Q: What does DFT-HSE06 give for SiTe in R3m?
A: The computed band gap Eg is 0.18 eV.
In the lab, SiTe (amorphous) shows an optical gap of 1.24 eV (mobility edge to mobility edge transition, pump-probe reflectivity).